{"formula": "In3YBi4O12", "sg": "P1", "xc": "HSE06", "remark": "doubtful: it includes the strain energy of another functional's geometry", "formation energy referenced to the Pna21 phases of BiInO3 and BiYO3 [meV/atom]": 3.451}